## Au₂SmGe₂ (I4/mmm, tetragonal)
PET-OMat-S (machine-learned potential) results
elastic constant C44: 24.46 GPa
Poisson's ratio (Hill average): 0.387
longitudinal speed of sound in a polycrystal: 3.277 km/s
transverse speed of sound in a polycrystal: 1.407 km/s
elastic Debye temperature: 172.6 K

## CoPd₂Sc (P4/mmm, tetragonal)
MACE-MPA-0 (machine-learned potential) results
elastic constant C44: 80.94 GPa
Poisson's ratio (Hill average): 0.305
longitudinal speed of sound in a polycrystal: 5.053 km/s
transverse speed of sound in a polycrystal: 2.679 km/s
elastic Debye temperature: 359.1 K

## FeMnCs₂C₆N₆ (Fm3̄m, cubic)
PBEsol results
elastic constant C44: 9.27 GPa
largest spin moment on one atom: 0.804 μB
Poisson's ratio (Hill average): 0.339
longitudinal speed of sound in a polycrystal: 6.079 km/s
transverse speed of sound in a polycrystal: 3.000 km/s
elastic Debye temperature: 404.4 K

## Be₃Mg₄S₆Se (R3m, rhombohedral)
SevenNet-0 (machine-learned potential) results
elastic constant C44: 17.49 GPa
Poisson's ratio (Hill average): 0.339
longitudinal speed of sound in a polycrystal: 6.201 km/s
transverse speed of sound in a polycrystal: 3.063 km/s
elastic Debye temperature: 379.5 K

## ZrTi6Sn4 (R-3m)
PET-MAD-S 1.6 (machine-learned potential) results
elastic constant C44: 26.64 GPa
Poisson's ratio (Hill average): 0.387
longitudinal speed of sound in a polycrystal: 4.628 km/s
transverse speed of sound in a polycrystal: 1.989 km/s
elastic Debye temperature: 249.6 K

## chalcopyrite GaCuS₂ (I4̄2d, tetragonal)
PBEsol results
elastic constant C44: 52.43 GPa
Poisson's ratio (Hill average): 0.310
longitudinal speed of sound in a polycrystal: 5.553 km/s
transverse speed of sound in a polycrystal: 2.913 km/s
elastic Debye temperature: 368.1 K
experiment: Debye temperature = 356 K (limit T to 0 K)

## Al₂CaS₄ (I422, tetragonal)
MACE-MPA-0 (machine-learned potential) results
elastic constant C44: 25.65 GPa
Poisson's ratio (Hill average): 0.313

## Co3AgCu2 (P3m1)
MACE-MPA-0 (machine-learned potential) results
elastic constant C44: 49.51 GPa
Poisson's ratio (Hill average): 0.312
longitudinal speed of sound in a polycrystal: 4.993 km/s
transverse speed of sound in a polycrystal: 2.610 km/s
elastic Debye temperature: 373.3 K

## PdRuTi₄ (P4/mmm, tetragonal)
MACE-MPA-0 (machine-learned potential) results
elastic constant C44: 70.90 GPa
Poisson's ratio (Hill average): 0.330
longitudinal speed of sound in a polycrystal: 5.999 km/s
transverse speed of sound in a polycrystal: 3.024 km/s
elastic Debye temperature: 403.6 K

## NiMn₅ (P6̄2m, hexagonal)
MEAM (force field) results
elastic constant C44: 38.52 GPa
Poisson's ratio (Hill average): 0.356
longitudinal speed of sound in a polycrystal: 5.158 km/s
transverse speed of sound in a polycrystal: 2.440 km/s
elastic Debye temperature: 354.7 K

## ordered Sn₀.₁Ge₀.₃Si₀.₆ (I4̄m2, tetragonal)
GFN1-xTB (tight binding) results
elastic constant C44: 39.04 GPa
Poisson's ratio (Hill average): 0.310
Vickers hardness (empirical estimate): 5.084 GPa
longitudinal speed of sound in a polycrystal: 5.854 km/s
transverse speed of sound in a polycrystal: 3.072 km/s
elastic Debye temperature: 357.1 K

## AuPd₂W (R3̄m, rhombohedral)
HSE06 results
elastic constant C44: 48.58 GPa